DFT results

compound & symmetry & method & remark & net spin moment [μB/atom] \\
\hline
Al$_3$Ga$_2$Pt$_3$Si & Imm2 & r2SCAN & - & 0.0 \\
Pt$_8$Si & I4/mmm & r2SCAN & - & 0.0 \\
BiCaNaSe$_3$ & Cc & r2SCAN+rVV10 & - & 0.0 \\
C$_2$Se$_2$Cl$_4$ & C2/m & r2SCAN+D4 & - & 0.0 \\
CaMgCd & Pnma & r2SCAN & - & 0.0 \\
YSb4Te3 & Pm-3m & PBE & - & 0.0 \\
Li$_4$O$_5$S & F$\bar{4}$3m & r2SCAN+rVV10 & - & 0.0 \\
indium(III) selenide & P$\bar{3}$m1 & HSE06+D3 & - & 0.0 \\
Tl3NbO4 & Imm2 & HSE06 & - & 0.0 \\
CaLa2S4 & Cc & r2SCAN+rVV10 & - & 0.0 \\
HfGeTe$_4$ & P$\bar{3}$m1 & r2SCAN+rVV10 & - & 0.0 \\
RhSr$_2$SbO$_6$ & R$\bar{3}$ & r2SCAN & - & 0.0 \\
ScTm$_3$Te$_6$ & C2/m & PBE0 & 4f moments left out & 0.0 \\
Ru$_2$LaCP & Cmcm & r2SCAN & - & 0.0 \\
ScCuH & P4/nmm & PBEsol & - & 0.0 \\
trifluoramine oxide & Cc & r2SCAN+D4 & - & 0.0 \\